DFT (r2SCAN) run on Ni3Rh8 (space group C2/m, no. 12) finished: modulus of rigidity (G) = 127 GPa, tensile modulus = 325 GPa
r²SCAN+rVV10 run on BaSe2 (barium diselenide) (space group C2/c, no. 15) finished: modulus of rigidity (G) = 13 GPa, tensile modulus = 35 GPa
r²SCAN+rVV10 run on BeZn2SnP2Te2 (space group P-4m2) finished: modulus of rigidity (G) = 38 GPa, tensile modulus = 95 GPa
r²SCAN+U run on Nb3V3O8 (space group Pmn21) finished: modulus of rigidity (G) = 116 GPa, tensile modulus = 283 GPa
DFT (r2SCAN) run on WMo2Tc3Al (space group P4/mmm, no. 123) finished: modulus of rigidity (G) = 129 GPa, tensile modulus = 334 GPa
DFT (r2SCAN) run on PtAl3O6H2 (space group P-3m1, no. 164) finished: modulus of rigidity (G) = 93 GPa, tensile modulus = 246 GPa
DFT (r2SCAN) run on Sc4NbN5 (space group I4/m) finished: modulus of rigidity (G) = 179 GPa, tensile modulus = 430 GPa
DFT (r2SCAN) run on InGaAl2Bi3As (space group Cm, no. 8) finished: modulus of rigidity (G) = 25 GPa, tensile modulus = 65 GPa
r²SCAN+U run on FeGeO3 (iron metagermanate) (space group P-1, no. 2) finished: modulus of rigidity (G) = 49 GPa, tensile modulus = 132 GPa
DFT (r2SCAN) run on LuCuAsO (space group P4/nmm, no. 129) finished: modulus of rigidity (G) = 35 GPa, tensile modulus = 92 GPa
r²SCAN+rVV10 run on Cs2AgSbSe4 (space group Fddd, no. 70) finished: modulus of rigidity (G) = 6 GPa, tensile modulus = 15 GPa
DFT (r2SCAN) run on Cd3Zn5Br16 (space group C2, no. 5) finished: modulus of rigidity (G) = 4 GPa, tensile modulus = 11 GPa